crystal & system & method & remark & isotropic part of the ¹⁷O hyperfine tensor [MHz] & ¹⁷O anisotropic hfi parameter (A∥ − a)/2 [MHz] \\
\hline
α-Al$_{2}$O$_{3}$ & Zr-Hf pair (Zr$_{\mathrm{Al}}$–Hf$_{\mathrm{Al}}$), charge +1, spin 1/2, about C3 symmetry, nucleus: O with 3 Al at 1.85 to 2.01 Å and 1 Hf at 2.00 Å, 4.04 Å from the atom with the most spin, mean of 3 alike & r2SCAN on HSE06 geometries & in a test radical the isotropic part was over 25% off the all-electron value & -1.96 & -1.62 \\